Calculated properties

## PtAgF6 (P-31c)
OFR2 results
electronic density of states near the Fermi level (within about 0.4 eV): 0.768 states/eV per atom

## tetragonal intermetallic Au5CuBi (P4/mmm), Ag dopant on a Cu site (Ag_Cu), 1/4 substitution
r2SCAN+rVV10 results
energy of substitution: -0.09 eV